Simulation summary

crystal  space group  system  theory  cell volume per atom [Å3/atom]
Al₂InNAs₂  #8  -  HISS  19.0
LuFCl₂  #15  -  SevenNet-0 (machine-learned potential)  19.8
ZrSc₂ZnN₄  #82  -  HSE06  14.1
Sn₃Ge₅  #115  -1.5% (110) biaxial strain  HISS  26.2